Calculated properties

scalar-relativistic CCSD(T) predicts that an isolated neutral I–Ba atom pair (ΔE = E_pair − ΣE_atom, lowest electronic state identified) (remark: not checked against measurements) has an interatomic potential at 1 Å of 353.3 eV, an interatomic potential at 1.1 Å of 242.6 eV, an interatomic potential at 1.2 Å of 171.0 eV, an interatomic potential at 1.3 Å of 122.3 eV, an interatomic potential at 1.4 Å of 87.96 eV and an interatomic potential at 1.5 Å of 63.57 eV.

scalar-relativistic r²SCAN predicts that an isolated pair of neutral He and Mg atoms (lowest electronic state found, relative to the separate atoms) (remark: not checked against measurements) has an interatomic potential at 0.05 Å of 5043.3 eV, an interatomic potential at 0.07 Å of 3249.6 eV, an interatomic potential at 0.1 Å of 1966.9 eV, an interatomic potential at 0.125 Å of 1396.2 eV, an interatomic potential at 0.15 Å of 1032.3 eV and an interatomic potential at 0.2 Å of 612.8 eV.

scalar-relativistic LDA predicts that an isolated neutral F–Co atom pair (ΔE = E_pair − ΣE_atom, lowest electronic state identified) (remark: not checked against measurements) has an interatomic potential at 1.5 Å of -5.137 eV.

scalar-relativistic PBE0 predicts that an isolated neutral Y–Mo atom pair (ΔE = E_pair − ΣE_atom, lowest electronic state identified) (remark: not checked against measurements) has an interatomic potential at 0.7 Å of 804.5 eV, an interatomic potential at 0.8 Å of 498.8 eV, an interatomic potential at 0.9 Å of 309.2 eV, an interatomic potential at 1 Å of 192.0 eV, an interatomic potential at 1.1 Å of 119.4 eV and an interatomic potential at 1.2 Å of 74.55 eV.

scalar-relativistic Hartree-Fock predicts that an isolated neutral Nb–Tl atom pair (ΔE = E_pair − ΣE_atom, lowest electronic state identified) (remark: not checked against measurements; lacks spin-orbit coupling, which matters here) has an interatomic potential at 1.1 Å of 185.8 eV, an interatomic potential at 1.2 Å of 124.1 eV, an interatomic potential at 1.3 Å of 84.66 eV, an interatomic potential at 1.4 Å of 58.46 eV, an interatomic potential at 1.5 Å of 40.70 eV and an interatomic potential at 1.6 Å of 28.46 eV.

scalar-relativistic r²SCAN gives an isolated neutral H–S atom pair (ΔE = E_pair − ΣE_atom, lowest electronic state identified) (remark: not checked against measurements) an interatomic potential at 0.05 Å of 3331.3 eV, an interatomic potential at 0.07 Å of 2141.0 eV, an interatomic potential at 0.1 Å of 1286.5 eV, an interatomic potential at 0.125 Å of 908.8 eV, an interatomic potential at 0.15 Å of 671.8 eV and an interatomic potential at 0.2 Å of 405.3 eV.

scalar-relativistic ωB97M-V predicts that an isolated neutral V–Tc atom pair (ΔE = E_pair − ΣE_atom, lowest electronic state identified) (remark: not checked against measurements) has an interatomic potential at 0.25 Å of 10156.3 eV, an interatomic potential at 0.3 Å of 6733.7 eV, an interatomic potential at 0.35 Å of 4493.3 eV, an interatomic potential at 0.4 Å of 3127.1 eV, an interatomic potential at 0.45 Å of 2246.5 eV and an interatomic potential at 0.5 Å of 1648.4 eV.

scalar-relativistic ωB97M-V gives an isolated pair of neutral Ni and Kr atoms (lowest electronic state found, relative to the separate atoms) (remark: not checked against measurements) an interatomic potential at 0.6 Å of 904.2 eV, an interatomic potential at 0.7 Å of 529.4 eV, an interatomic potential at 0.8 Å of 300.1 eV, an interatomic potential at 0.9 Å of 174.2 eV, an interatomic potential at 1 Å of 105.2 eV and an interatomic potential at 1.1 Å of 65.41 eV.

scalar-relativistic LDA gives an isolated neutral O–Pb atom pair (ΔE = E_pair − ΣE_atom, lowest electronic state identified) (remark: not checked against measurements; lacks spin-orbit coupling, which matters here) an interatomic potential at 0.9 Å of 123.0 eV, an interatomic potential at 1 Å of 76.02 eV, an interatomic potential at 1.1 Å of 45.46 eV, an interatomic potential at 1.2 Å of 25.10 eV, an interatomic potential at 1.3 Å of 12.05 eV and an interatomic potential at 1.4 Å of 3.848 eV.

scalar-relativistic CCSD(T) predicts that an isolated neutral Mg–W atom pair (ΔE = E_pair − ΣE_atom, lowest electronic state identified) (remark: not checked against measurements; lacks spin-orbit coupling, which matters here; less sure, as one determinant describes the pair poorly) has an interatomic potential at 0.9 Å of 164.9 eV.

scalar-relativistic CCSD(T) predicts that an isolated neutral I–Xe atom pair (ΔE = E_pair − ΣE_atom, lowest electronic state identified) (remark: not checked against measurements) has an interatomic potential at 0.8 Å of 822.9 eV, an interatomic potential at 0.9 Å of 531.3 eV, an interatomic potential at 1 Å of 348.8 eV, an interatomic potential at 1.1 Å of 236.3 eV, an interatomic potential at 1.2 Å of 164.4 eV and an interatomic potential at 1.3 Å of 116.6 eV.

scalar-relativistic CCSD(T) gives an isolated neutral Ga–Zr atom pair (ΔE = E_pair − ΣE_atom, lowest electronic state identified) (remark: not checked against measurements; less sure, as one determinant describes the pair poorly) an interatomic potential at 1.5 Å of 17.49 eV, an interatomic potential at 1.6 Å of 11.29 eV and an interatomic potential at 1.8 Å of 4.238 eV.

scalar-relativistic PBE0 gives an isolated neutral B–Xe atom pair (ΔE = E_pair − ΣE_atom, lowest electronic state identified) (remark: not checked against measurements) an interatomic potential at 0.45 Å of 812.6 eV, an interatomic potential at 0.5 Å of 615.3 eV, an interatomic potential at 0.6 Å of 362.1 eV, an interatomic potential at 0.7 Å of 223.5 eV, an interatomic potential at 0.8 Å of 145.2 eV and an interatomic potential at 0.9 Å of 98.12 eV.

scalar-relativistic CCSD(T) gives an isolated neutral Fe–Kr atom pair (ΔE = E_pair − ΣE_atom, lowest electronic state identified) (remark: not checked against measurements) an interatomic potential at 0.8 Å of 301.9 eV, an interatomic potential at 0.9 Å of 181.0 eV, an interatomic potential at 1 Å of 114.0 eV, an interatomic potential at 1.1 Å of 73.07 eV, an interatomic potential at 1.2 Å of 48.01 eV and an interatomic potential at 1.3 Å of 31.91 eV.

scalar-relativistic CCSD(T) predicts that an isolated neutral Be–Hf atom pair (ΔE = E_pair − ΣE_atom, lowest electronic state identified) (remark: not checked against measurements; lacks spin-orbit coupling, which matters here) has an interatomic potential at 0.7 Å of 156.2 eV, an interatomic potential at 0.8 Å of 96.16 eV, an interatomic potential at 0.9 Å of 59.64 eV, an interatomic potential at 1 Å of 37.28 eV, an interatomic potential at 1.1 Å of 23.68 eV and an interatomic potential at 1.2 Å of 15.42 eV.

scalar-relativistic MP2 predicts that an isolated neutral Rh–Re atom pair (ΔE = E_pair − ΣE_atom, lowest electronic state identified) (remark: not checked against measurements; lacks spin-orbit coupling, which matters here; less sure, as one determinant describes the pair poorly) has an interatomic potential at 2 Å of -1.500 eV and an interatomic potential at 2.2 Å of -2.492 eV.